Calculations on B incorporated on the Si sublattice in Al$_2$SiO$_5$ (space group Pnnm) with r2SCAN with HSE06 band edges yield a luminescence band width at 300 K for capture of an electron by the defect with charge 0 of 0.92 eV.

With HSE, we obtain for a random alloy of Ga1.75Sb0.25O3 (space group C2/m) (remark: The cell didn't keep the structure that is given, since its atoms moved up to 1.1 Å from their sites, so its values are those of a distorted form) a calculated E$_{gap}$ with SO coupling of 2.51 eV.